- amorphous LaAlO3, one He atom, at one cell's lowest site, centred 2.56 Å from the nearest atom of the undisturbed glass, closest contacts He to O 2.62 Å and He to O 2.63 Å: PBE0-D3(BJ) on r²SCAN+rVV10 geometries (remark: not checked against measurements; a learned potential made the glass) insertion energy (from the gas phase, negative when bound) 0.10 eV
- GeS2 with an amorphous structure, one CO2 molecule, at one cell's lowest site, centred 1.25 Å from the nearest atom of the undisturbed glass, closest contact O to S 3.12 Å: r²SCAN+rVV10 (remark: not checked against measurements; a learned potential made the glass; a structure isn't fully relaxed) insertion energy (from the gas phase, negative when bound) -0.34 eV, zero-point energy correction to the solution energy 0.02 eV
- W (wolfram) [Im-3m], point defect Ir_W: PBEsol on r²SCAN geometries (remark: not checked against measurements) dissolution energy of Ir, referenced to bulk Ir 0.80 eV
- Ni2Al3 [P-3m1], point defect La_Al, the lowest of the inequivalent sites, rich limits set by the pure elements or spontaneous vacancies, ignoring other compounds: PBEsol on r²SCAN geometries (remark: not checked against measurements) solution energy of La under Ni-rich conditions, relative to bulk La 1.41 eV, solution energy of La under Al-rich conditions, relative to bulk La 2.45 eV
- NbN (niobium(III) nitride) [P-6m2], point defect Zn_Nb: optB86b-vdW on r²SCAN geometries (remark: not checked against measurements) dissolution energy of Zn with elemental bulk Zn and Nb as reference states 4.06 eV
- VN [P-6m2], Ir on N's site, rich limits set by the pure elements or spontaneous vacancies, ignoring other compounds: optB86b-vdW on r²SCAN geometries (remark: not checked against measurements; may not be converged with the cell's size) solution energy of Ir under V-rich conditions, relative to bulk Ir 7.24 eV, solution energy of Ir under N-rich conditions, relative to bulk Ir 9.97 eV
- ZrSi2 (zirconium disilicide) [Cmcm], point defect Ta_Si, the lowest of the inequivalent sites: RPBE on r²SCAN geometries (remark: not checked against measurements) dissolution energy of Ta with elemental bulk Ta and Si as reference states 1.61 eV
- amorphous HfO2 with one added Zn atom, charge 0, mean over cells' lowest sites: HSE06 on r²SCAN geometries (remark: not checked against measurements; a learned potential made the glass; charge or spin leaves the guest in some cells; the glass settled further in some cells) dissolution energy with respect to a free Zn atom 0.72 eV
- Ta4N3 [I4/mmm], point defect Sn_Ta, vacancy-ordered rock-salt structure, the lowest of the inequivalent sites: PBEsol on r²SCAN geometries (remark: not checked against measurements) dissolution energy of Sn with elemental bulk Sn and Ta as reference states 4.46 eV
- V2N (divanadium nitride) [P-31m], point defect Sb_N, the lowest of the inequivalent sites, rich limits set by the pure elements or spontaneous vacancies, ignoring other compounds: r²SCAN (remark: not checked against measurements) solution energy of Sb under V-rich conditions, relative to bulk Sb 5.74 eV, solution energy of Sb under N-rich conditions, relative to bulk Sb 9.03 eV
- Nb (columbium) [Im-3m], point defect Os_Nb: PBEsol on r²SCAN geometries (remark: not checked against measurements) dissolution energy of Os, referenced to bulk Os -1.10 eV
- Mo2C (molybdenum hemicarbide) [Pbcn], bound N–vacancy pair, with the vacancy on the C site,, N next to 6 Mo, including the vacancy's formation, N taken from N2 gas, removed C referred to the pure element: RPBE on rescaled r²SCAN geometries (remark: not checked against measurements) E_sol (no ZPE) 0.07 eV, dissolution energy with r2SCAN zero-point correction 0.09 eV
- As2Se3 with an amorphous structure, one H2 molecule, at one cell's lowest site, centred 2.9 Å from the nearest atom of the undisturbed glass, closest contact H to Se 2.87 Å: r²SCAN+rVV10 (remark: not checked against measurements; a learned potential made the glass) insertion energy (from the gas phase, negative when bound) -0.05 eV, zero-point energy correction to the solution energy 0.07 eV
- CuAl2 [I4/mcm], aluminum-site bismuth: RPBE on r²SCAN geometries (remark: not checked against measurements) dissolution energy of Bi with elemental bulk Bi and Al as reference states 1.32 eV
- amorphous W39Si23N38 with one added Au atom, relaxed from the largest voids, mean over sites: RPBE on r²SCAN geometries (remark: not checked against measurements; a learned potential made the glass; the glass settled further at some sites) heat of solution relative to bulk Au 0.77 eV
- Ir [Fm-3m], Rh on Ir's site: RPBE on r²SCAN geometries (remark: not checked against measurements) dissolution energy of Rh, referenced to bulk Rh -0.08 eV